Simulation summary

According to HSE, Hg2CdMgTe4 (space group Pm) has a ⟨dNN⟩ (Te site, 4-fold coordination) of 2.832 Å.